Simulation summary

Compound	Case	Method	Remark	Result
the aqueous cleavage of the Si-N bond of Si(NHSiH3)2F-NHSiH3 (a cluster model of silicon nitride) by H2SO4	3 further explicit waters, etchant at 1 mol/L, its parts already together, associative path	LC-ωPBE-D3(BJ)/SMD//B3LYP-D4	this method missed its lab check	Gibbs energy of the reactant complex relative to the separated reactants (25 °C) 10.4 kJ/mol; Gibbs energy of the first transition state relative to the separated reactants (Si-O forms and 2 H transfers, 25 °C) 23.5 kJ/mol; Gibbs energy of the intermediate relative to the separated reactants (adduct, 25 °C) 0.5 kJ/mol; Gibbs energy of the second transition state relative to the separated reactants (Si-N breaks, 25 °C) 21.9 kJ/mol; Gibbs energy of the product complex relative to the separated reactants (25 °C) -52.8 kJ/mol
amorphous InGaZnO4	Ga atom (bonded to 4 O; 3.78 Å from the defect) at interstitial H (charge -1; as a hydroxyl; nearest metals In at 2.4 Å, Zn at 2.5 Å, Ga at 2.6 Å, Zn at 2.9 Å and In at 3.0 Å)	HSE06 on r²SCAN geometries	such values missed their lab check; a learned potential made the glass; the structure isn't a minimum in HSE06; it may ionize in a larger cell; metals trap two of the electrons, and in HSE06 such forms are almost never as stable as charge +1	quadrupole coupling C_Q of ⁷¹Ga 7.6 MHz